| formula | symmetry | method | electron density-of-states effective mass [m_0] | N_c at room temperature [cm⁻³] | gap to the next-higher conduction band [eV] | hole eff. mass [m_0] | hole density-of-states effective mass [m_0] | VB effective density of states at room temperature [cm⁻³] |
|---|---|---|---|---|---|---|---|---|
| Ba2Y2Zn8O13 | Cm | r2SCAN meta-GGA | 0.42 | 6.9e+18 | 1.40 | 2.2 | 2.4 | 9.3e+19 |